{"compound": "O1-CoO2", "space_group": "P-3m1", "method": "rev-vdW-DF2", "remark": "has imaginary modes; open d shells are described poorly without a U", "energy of a R-3m structure above this one [eV/atom]": 0.013, "energy of a Cmce structure above this one [eV/atom]": 0.004}